Simulation summary

orthorhombic Al₅Sb₃Se₃ (Pmm2, #25)
functional: r2SCAN+SOC
reciprocal of the direction-averaged inverse hole effective mass: 0.282 mₑ

tetragonal HfTiN₂S (I4mm, #107)
functional: LDA
K_0: 144 GPa

tetragonal Rb₂NbSeBrCl₄ (I4mm, #107)
functional: r2SCAN
heat of formation: -1.75 eV per atom

cubic NaYOsH₆ (F-43m, #216)
functional: r2SCAN
remark: without LO-TO splitting
highest-frequency Γ mode without LO–TO splitting: 2004 cm⁻¹

V3Pd4 (P6/mmm)
functional: HSE06
theoretical bandgap energy: 0.00 eV

rhombohedral BaPdAgIn (R3m, #160)
functional: r2SCAN-L
cell volume per atom: 27.7 Å3/atom

In3AlAs4 (R3m)
functional: DD-r2SCANH+SOC
theoretical direct band gap: 0.783 eV

tetragonal Zr₈Co₂FeNi (P422, #89)
functional: PBEsol
DOS near E_F (about ±0.4 eV): 1.222 states/eV per atom
modulus of rigidity (Hill average): 25.33 GPa
E_Hill: 71.06 GPa
single-crystal elastic constant C11: 175.0 GPa
single-crystal elastic constant C12: 149.8 GPa
single-crystal elastic constant C13: 83.51 GPa

monoclinic TlMgInI₂Br₄ (C2, #5)
functional: r2SCAN
a: 7.178 Å
unit cell dimension b: 12.24 Å
lattice constant c: 7.448 Å
crystallographic density D_x: 4.660 g/cm3
⟨d_NN⟩: 2.794 Å
cell angle beta (conventional cell): 93.03 °

rhombohedral RbCrSe₂ (R3m, #160)
functional: r2SCAN
largest local magnetic moment (spin contribution): 3.132 Bohr magnetons

L12 NbRh₃, -1.5% biaxial strain parallel to (110)
functional: HSE06
lowest optical phonon frequency at Γ (imaginary shown as negative): 145.5 cm⁻¹

Ga7NP3As3 (R3m)
functional: PET-OMat-S+D3(BJ) (machine-learned potential)
modulus of rigidity (Hill average): 42.14 GPa
E_Hill: 106.8 GPa
single-crystal elastic constant C11: 134.2 GPa
single-crystal elastic constant C12: 51.69 GPa
single-crystal elastic constant C13: 37.58 GPa
single-crystal elastic constant C33: 168.1 GPa

trigonal TaNbInC (P-3m1, #164)
functional: MACE-MPA-0 (machine-learned potential)
lowest optical phonon frequency at Γ (imaginary shown as negative): 50.45 cm⁻¹

tetragonal WRu₂Co (P4/mmm, #123)
functional: PET-OMat-S (machine-learned potential)
heat of formation: -0.02 eV per atom

Tl2PBi (I-42d)
functional: PBEsol
DOS near E_F (about ±0.2 eV): 0.139 states/eV per atom

tetragonal AgInGeO₄ (I-4, #82)
functional: r2SCAN
heat of formation: -1.37 eV per atom

Rb3ScCl6 (R-3)
functional: revM11
theoretical bandgap energy: 10.66 eV

HgGeF6 (R-3)
functional: r2SCAN
lowest optical phonon frequency at Γ (imaginary shown as negative): 100.6 cm⁻¹

tetragonal ZrNbV₂Ge₂ (P4mm, #99)
functional: PBEsol
cell volume per atom: 15.7 Å3/atom

trigonal FrKAg₂Te₂ (P-3m1, #164)
functional: r2SCAN
remark: without LO-TO splitting
highest-frequency Γ mode without LO–TO splitting: 130 cm⁻¹

orthorhombic LiCd₂InSe₂S₂ (Fmm2, #42)
functional: PET-OMat-S+D3(BJ) (machine-learned potential)
remark: without LO-TO splitting
highest-frequency Γ mode without LO–TO splitting: 376 cm⁻¹

KLiSO4 (F-43m)
functional: r2SCAN
theoretical bandgap energy: 5.53 eV

tetragonal Ti₂CuIn (P4/mmm, #123), using the Ti₂PdIn cell parameters
functional: HISS
theoretical bandgap energy: 0.00 eV

Fe2InB2 (Cmmm)
functional: HSE06
remark: not the ground state
theoretical bandgap energy: 0.00 eV